Simulation summary

r2SCAN meta-GGA gives triclinic Pa2Mo2O11 (P-1) a computed band gap Eg of 2.98 eV.

HSE06 hybrid DFT predicts that orthorhombic Tl2BaI4 (Cmmm) has a computed band gap Eg of 3.04 eV.